Formula & Space group & Case & Method & Remark & Result \\
\hline
Ba2PbMnO6 & P-3m1 & spins 120° spiral & DFT-PBEsol & doubtful & relative total energy (ferromagnetic start = 0) -34.26 meV per Mn atom \\
SrGe2Te3 & P-3m1 & - & PET-OMat-S (machine-learned potential) & without LO-TO splitting & maximum zone-center phonon frequency (no LO-TO splitting) 152 1/cm \\
V3MnO8 & Cm & - & HISS & - & magnetic moment per atom 0.5 μ_B/atom \\
Mg3Zn4S5Se2 & R3m & - & DFT-r2SCAN & - & volume 22 Å³ per atom \\
ordered HfSe2.5S0.5 & Pm & on the lattice of Ti2Se5S & r2SCAN+D3(BJ) & - & mean nearest-neighbor separation 2.484 angstrom; Hf-site bond length averaged over the 8 nearest neighbours 2.691 angstrom \\
Ca2MgO3 & Immm & - & r2SCAN+D3(BJ) & - & volume 12 Å³ per atom \\
Ta3NbW2C3 & P3m1 & P3m1 order with 12% unlike pairs & DFT-PBEsol & - & ΘD (elastic) 458.9 K \\
TiPo & P63/mmc & - & r2SCAN+SOC & - & mean magnitude of the group velocity on the Fermi surface 1.320 10⁵ m/s \\